DFT (r2SCAN) predicts that Ba₂TiOF₆ (Cc, monoclinic) has a Fröhlich coupling constant α for holes of 13.5.
r²SCAN+rVV10 and r²SCAN predicts that Cs2SeCl6 (Fm-3m) has a Fröhlich coupling constant α for holes of 5.73.
DFT (r2SCAN) predicts that calcium scandium oxide (Pnma, orthorhombic) has a Fröhlich coupling constant α for holes of 4.02 and a polaronic binding energy of a hole of 334 meV.
r²SCAN+rVV10 and r²SCAN gives K₂NaInAs₂ (Ibam, orthorhombic) a Fröhlich coupling constant α for holes of 1.84 and a polaronic binding energy of a hole of 40 meV.
DFT (r2SCAN) predicts that tarapacaite (dipotassium chromate) has a Fröhlich coupling constant α for holes of 10.5.
DFT (r2SCAN) gives Zr₂FePtBi₂ (I4̄2d, tetragonal) a Fröhlich coupling constant α for holes of 0.486, a polaronic binding energy of a hole of 14 meV and a polaron effective mass m_p* (holes) of 1.7 m_e.
DFT (r2SCAN) predicts that Mg₂ScSbO₆ (R3, rhombohedral) has a Fröhlich coupling constant α for holes of 5.45 and a polaronic binding energy of a hole of 487 meV.
DFT (r2SCAN) predicts that BaNd2O4 (Pnma) has a Fröhlich coupling constant α for holes of 6.20.